With r²SCAN, we obtain for NiAs-type manganese monoselenide (P6_3/mmc) a shear modulus of 33 GPa and a Young's modulus of 86 GPa.